DFT results

Formula	Symmetry	Case	Theory	Remark	Lattice thermal conductivity along b at 300 K by the Boltzmann equation in r2SCAN+U, with one element's mass changed [W/(m K)]	Lattice thermal conductivity along c at 300 K by the Boltzmann equation in r2SCAN+U, with one element's mass changed [W/(m K)]
MgMo₂O₄	Fd-3m	temperature: 300, mass of: Mg, mass: 89.0	Boltzmann equation in r2SCAN+U, with Mg's mass set to 89	without scattering by spins	27.24	27.24